First-principles data

With DFT-PBEsol, we obtain for WPCl [P6̄m2, hexagonal] a computed band-gap energy of 0.0 eV.
With GFN1-xTB (tight binding), we obtain for RhRu₉ [P6̄m2, hexagonal] (+2.4% biaxial strain in the (0001) plane) a V/N of 15 Å³/atom.
With PET-MAD-S 1.6 (machine-learned potential), we obtain for SnSi₅ [P2₁/m, monoclinic] (-1% biaxial strain in the (001) plane) a V/N of 22 Å³/atom.
With HSE06@PBE, we obtain for InGaPAs [P3m1] (-3% uniaxial strain along [0001]) a computed lowest direct bandgap of 0.773 eV.
Calculations on PtAsCu₆ [Fm3̄m, cubic] with RPBE yield a DOS at EF of 0.395 states/eV per atom.
Calculations on NiPtGe [P6₃/mmc, hexagonal] with DFT-PBE yield a density of states within about 0.2 eV of the Fermi energy of 0.657 states/eV per atom.
With PBE+U, we obtain for In₄Pd₂Gd₅ [Pbam, orthorhombic] a V/N of 25 Å³/atom.
With DFT-r2SCAN, we obtain for α-cristobalite-like CO2 [P41212] (-3.6% biaxial strain in the (001) plane) an effective mass of electrons of 0.83 mₑ.
With PET-MAD-S 1.6 (machine-learned potential), we obtain for Hf3Co2Si3 [Cmcm] (-1% biaxial strain in the (001) plane) a V/N of 15 Å³/atom.
With SevenNet-l3i5 (machine-learned potential), we obtain for ordered Hf₀.₂₅Zr₀.₂₅Ti₀.₅O₂ [Pm, monoclinic] (-0.8% biaxial strain in the (001) plane) a V/N of 19 Å³/atom.
Calculations on SnAgIn₂ [P3̄m1, trigonal] with DFT-PBE yield a density of states within about 0.2 eV of the Fermi energy of 0.430 states/eV per atom.
Calculations on In₃Ag₂ [C2/m, monoclinic] with DFT-PBEsol (remark: without LO-TO splitting) yield a highest optical phonon frequency at Γ of 152 cm^-1.
With PBE+D2, we obtain for ZnSiN₂ (zinc silicon nitride) [P3m1, trigonal] a lowest zone-centre optic mode frequency (negative when imaginary) of 161.9 cm^-1.
With MACE-MPA-0 (machine-learned potential), we obtain for FePd (iron palladium) [P6₃/mmc, hexagonal] a lowest zone-centre optic mode frequency (negative when imaginary) of 63.84 cm^-1.
With DFT-PBEsol, we obtain for NbN (niobium mononitride) [Fm3̄m, cubic] a density of states within about 0.2 eV of the Fermi energy of 0.481 states/eV per atom.
Calculations on ordered Mg₀.₂₅Cd₀.₅Zn₀.₂₅Se [I4̄, tetragonal] (+1.2% biaxial strain in the (001) plane) with WC yield an orientationally averaged effective hole mass (harmonic average) of 0.257 mₑ.